AgGaSeSO8 (Cm) by DFT (PBEsol) (remark: doubtful: the cell and its end members may not have kept one structure) => energy relative to the composition-weighted average of AgGaSe2O8 and AgGaS2O8 in their C2/m forms 6.431 meV/atom